With r²SCAN, we obtain for H substituting for O (site 2 of 4) in YTiSi2O7 (C2) (4.76% H) a total spin magnetic moment of the cell of 4 μB and a max. atomic spin moment ms of 1.238 μB.

Calculations on In on the Si site (In_{Si}) in ordered Ge0.5Si0.5O2 (I-4) (In doping level: 20%) with TM yield a total spin magnetic moment of the cell of 1 μB and a max. atomic spin moment ms of 0.154 μB.

Calculations on Cr on the vanadium site (Cr_{V}) in L12 Rh3V (1/8 substitution) with r²SCAN (remark: doubtful) yield a total spin magnetic moment of the cell of 2.303 μB.

Calculations on a neutral In vacancy (site 2 of 5) in In5AlAs4Sb2 (P3m1) (36-atom cell) with r²SCAN+D4 (remark: doubtful: the moment doesn't fit the electron count, so bands are partly filled on this k-mesh) yield a total spin magnetic moment of the cell of 1.889 μB and a max. atomic spin moment ms of 0.272 μB.

With r²SCAN, we obtain for neutral Pt on the Ni site (Pt_{Ni}) (site 3 of 3) in Ni3PtO6 (R3) (40-atom simulation cell) a total spin magnetic moment of the cell of 0.000 μB and a max. atomic spin moment ms of 1.652 μB.

Calculations on Ge on the Ga site (Ge_{Ga}) (site 1 of 6) in Ga6InP3As4 (R3m) (1/18 substitution) with DFT-LDA (remark: doubtful) yield a total spin magnetic moment of the cell of 0.223 μB and a max. atomic spin moment ms of 0.040 μB.

Calculations on Re on the Hf site (Re_{Hf}) in 1T-hafnium diselenide (P-3m1) (1/18 substitution) with mBEEF yield a total spin magnetic moment of the cell of 3 μB and a max. atomic spin moment ms of 2.266 μB.

With BLYP, we obtain for Co on the Ru site (Co_{Ru}) in RuLaBa2O6 (P-1) (1/4 substitution) (remark: not the ground state; doubtful: the moment doesn't fit the electron count, so bands are partly filled on this k-mesh) a total spin magnetic moment of the cell of 10.19 μB and a max. atomic spin moment ms of 1.778 μB.

Calculations on Hf substituting for Sn in Sn2TiO4 (P42/mbc) (1 in 8) with SCAN yield a total spin magnetic moment of the cell of 2 μB and a max. atomic spin moment ms of 0.468 μB.

With r²SCAN+D3(BJ), we obtain for C on the S site (C_{S}) (site 1 of 3) in Cu2AgPS4 (Pmn21) (1/16 substitution) a total spin magnetic moment of the cell of 1.953 μB and a max. atomic spin moment ms of 0.412 μB.

With r²SCAN+rVV10, we obtain for a neutral P interstitial (P_{i}) in In8PAs3Sb4 (R3m) (48-atom simulation cell) a total spin magnetic moment of the cell of 1.014 μB and a max. atomic spin moment ms of 0.329 μB.

Calculations on S on the Br site (S_{Br}) (next to 1 Mn) in MnRb2Br4 (I4/mmm) (1/16 substitution) with GGA-PBEsol yield a total spin magnetic moment of the cell of 1 μB and a max. atomic spin moment ms of 4.340 μB.

With GGA-PBEsol, we obtain for Ag substituting for Bi in Bi2Si3O9 (P63/m) (1 in 4) a total spin magnetic moment of the cell of 2 μB and a max. atomic spin moment ms of 0.644 μB.

Calculations on As on the Te site (As_{Te}) in CdPb2SeTe2 (P-3m1) (1/8 substitution) with r²SCAN-L (remark: doubtful: the moment doesn't fit the electron count, so bands are partly filled on this k-mesh) yield a total spin magnetic moment of the cell of 0.889 μB and a max. atomic spin moment ms of 0.101 μB.

Calculations on Au on the Co site (Au_{Co}) (next to 8 Co and 4 Ni) in Ni4Co5 (I4/mmm) (1/15 substitution) with BEEF-vdW (remark: doubtful) yield a total spin magnetic moment of the cell of 29.9 μB.

Calculations on Pb on the Al site (Pb_{Al}) (site 1 of 2) in Al2InP3 (R3) (1/16 substitution) with r²SCAN+rVV10 yield a total spin magnetic moment of the cell of 1 μB and a max. atomic spin moment ms of 0.171 μB.